Calculated properties

ZrMoGeC (P-6m2) / linear response in r2SCAN / electron-phonon coupling λ in r2SCAN 0.57
Na₄Cl (sodium chloride) (No. 166) / linear response in r2SCAN / electron-phonon coupling λ in r2SCAN 0.27
TaPdPt2 (I4/mmm) / linear response in r2SCAN / electron-phonon coupling λ in r2SCAN 0.18
Co₂Be₉B (cobalt beryllium boride) (No. 160) / linear response in r2SCAN / electron-phonon coupling λ in r2SCAN 0.27
Mg₂HfB₆ (magnesium hafnium boride) (No. 191) / linear response in r2SCAN / electron-phonon coupling λ in r2SCAN 0.42
Sc₂VMoC₄ (scandium vanadium molybdenum carbide) (No. 194) / linear response in r2SCAN / electron-phonon coupling λ in r2SCAN 0.79
CsNi2P2 (I4/mmm) / linear response in r2SCAN / electron-phonon coupling λ in r2SCAN 0.50
intermetallic ZrTi₂Nb₄In (No. 123) / linear response in r2SCAN / electron-phonon coupling λ in r2SCAN 0.93